DFT results

formula & system & theory & remark & integrated IR absorption intensity per cell, polarised along the surface normal [km/mol] \\
\hline
α-cristobalite SiO2(101) with 4.9 single silanols per nm² & band of the Hf-Cl stretch of Cl bonded to Hf (the lower in wavenumber of 2 such; one mode per cell) at the reacting site after the step Ta-O-H* + HfCl4 → Ta-O-HfCl3* + HCl (earlier: TaCl5 binds at O-H and loses Cl as HCl, then H2O replaces the grafted group's Cl with OH, releasing HCl (four times)), 1.6 nm² cell & GGA-PBEsol & not checked against measurements; the product may have lower forms; less sure, as it couples to atoms that were held & 0.2 \\